Simulation summary

crystal & symmetry & system & method & calculated minimum direct band gap [eV] \\
\hline
(100) CdSn$_{4}$Te$_{5}$ surface & I4, no. 79 & 9.8 Å thin film & HISS & 1.035 \\
RbAgO2 & C2/c & (100) surface, 6.5 Å film & DFT (PBEsol) & 1.676 \\
CdHg$_{2}$SeTe$_{2}$ & Imm2, no. 44 & - & HSE06 hybrid DFT & 0.261 \\
(11$\bar{2}$0) Al$_{5}$P$_{3}$AsSb surface & R3m, no. 160 & 8.0 Å thin film & HSE06 hybrid DFT & 1.807 \\